| crystal | symmetry | functional | result |
|---|---|---|---|
| SrAuScSe3 | P21/m | r2SCAN | magnitude of e²qQ/h at the Sc site 6.84 MHz; max. NQR freq. (Sc) 1.38 MHz |
| Y3CoZn | P-1 | r2SCAN | magnitude of e²qQ/h at the Zn site 8.00 MHz; max. NQR freq. (Zn) 2.25 MHz |
| C2H5Li2NO6S | Pna21 | r2SCAN+rVV10 | magnitude of e²qQ/h at the S site 1.88 MHz; max. NQR freq. (S) 0.963 MHz |
| Ca2Zn3AlGe4 | P-4m2 | r2SCAN | magnitude of e²qQ/h at the Al site 4.52 MHz; max. NQR freq. (Al) 1.36 MHz |
| Ba3Mn2NbO9 | C2/m | r2SCAN+U | magnitude of e²qQ/h at the Nb site 64.0 MHz; max. NQR freq. (Nb) 10.7 MHz |
| ScMgZr2O | P4/mmm | r2SCAN | magnitude of e²qQ/h at the Mg site 1.26 MHz; max. NQR freq. (Mg) 0.377 MHz; electric field gradient Vzz at Zr 4.30 ×10²¹ V/m²; ηQ(Zr) 0.20; magnitude of e²qQ/h at the Zr site 18.3 MHz; max. NQR freq. (Zr) 5.44 MHz |
| Ba2Sr(AsO4)2 | R-3m | r2SCAN | magnitude of e²qQ/h at the Sr site 71.0 MHz; max. NQR freq. (Sr) 11.8 MHz; electric field gradient Vzz at As -1.98 ×10²¹ V/m²; ηQ(As) 0.00; magnitude of e²qQ/h at the As site 14.9 MHz; max. NQR freq. (As) 7.44 MHz |
| Sr2ZnRhO6 | R-3 | r2SCAN | magnitude of e²qQ/h at the Zn site 1.46 MHz; max. NQR freq. (Zn) 0.431 MHz; electric field gradient Vzz at Rh 0.53 ×10²¹ V/m²; ηQ(Rh) 0.25; electric field gradient Vzz at O 9.63 ×10²¹ V/m²; ηQ(O) 0.06 |
| Ca2Au3ZnSn4 | P-4m2 | r2SCAN | magnitude of e²qQ/h at the Zn site 8.99 MHz; max. NQR freq. (Zn) 2.70 MHz |
| K2CaCu2Cl6 | C2/m | r2SCAN+rVV10 | magnitude of e²qQ/h at the Ca site 1.00 MHz; max. NQR freq. (Ca) 0.208 MHz; electric field gradient Vzz at Cu 11.8 ×10²¹ V/m²; ηQ(Cu) 0.05; magnitude of e²qQ/h at the Cu site 62.6 MHz; max. NQR freq. (Cu) 31.3 MHz |
| Co5ZnAl2B2 | P4/mbm | r2SCAN | magnitude of e²qQ/h at the Al site 2.16 MHz; max. NQR freq. (Al) 0.597 MHz; electric field gradient Vzz at B 0.53 ×10²¹ V/m²; ηQ(B) 0.98; magnitude of e²qQ/h at the B site 0.517 MHz; max. NQR freq. (B) 0.297 MHz |
| La2Ni2Al3 | C2/m | r2SCAN | magnitude of e²qQ/h at the Ni site 9.05 MHz; max. NQR freq. (Ni) 4.56 MHz |
| Li2Cu2ZrS4 | C2/m | r2SCAN | magnitude of e²qQ/h at the Cu site 4.92 MHz; max. NQR freq. (Cu) 2.62 MHz; electric field gradient Vzz at Zr 3.38 ×10²¹ V/m²; ηQ(Zr) 0.53; magnitude of e²qQ/h at the Zr site 14.4 MHz; max. NQR freq. (Zr) 4.11 MHz |
| Ba2CaCuMn2F14 | C2/c | r2SCAN+U | magnitude of e²qQ/h at the Ca site 1.87 MHz; max. NQR freq. (Ca) 0.357 MHz; electric field gradient Vzz at Cu -20.2 ×10²¹ V/m²; ηQ(Cu) 0.10; magnitude of e²qQ/h at the Cu site 107 MHz; max. NQR freq. (Cu) 53.8 MHz |
| RbBi(SeO4)2 | P-3 | r2SCAN | magnitude of e²qQ/h at the Bi site 65.5 MHz; max. NQR freq. (Bi) 10.9 MHz; electric field gradient Vzz at Se -6.74 ×10²¹ V/m²; ηQ(Se) 0.00 |
| ScNi4B4 | P42/nmc | r2SCAN | magnitude of e²qQ/h at the Ni site 10.3 MHz; max. NQR freq. (Ni) 5.20 MHz; electric field gradient Vzz at B -0.76 ×10²¹ V/m²; ηQ(B) 0.20; magnitude of e²qQ/h at the B site 0.745 MHz; max. NQR freq. (B) 0.375 MHz |